DFT results

compound; system; functional; remark; result
bare Si(100), with buckled dimers (p(2×2)); one impact of a neutral 25 eV Ne atom, incident along the normal, on a line that passes 1.79 Å from Si at the top and 0.84 Å from Si 1.4 Å below the top, slab at 0 K; r2SCAN molecular dynamics; one trajectory, not a mean; "final kinetic energy Ek of the atoms left behind after a 562 fs simulation 6.30 eV; potential energy change at the end of the simulation (562 fs) 6.85 eV; cumulative energy removed by heat-bath damping at the end of the run (t = 562 fs) 8.93 eV"
adsorbate-free amorphous InGaZnO4; one impact of a neutral 15 eV Ar atom, along the normal, aimed 0.1 Å from the highest In atom, closest distance of the line 1.69 Å to O at the top and 0.10 Å to In 1.2 Å below the top, with the slab at 0 K; r2SCAN molecular dynamics; "one trajectory, not a mean; a learned potential made the glass"; "final kinetic energy Ek of the atoms left behind after a 218 fs simulation 3.57 eV; potential energy change at the end of the simulation (218 fs) 5.20 eV; cumulative energy removed by heat-bath damping at the end of the run (t = 218 fs) 0.56 eV"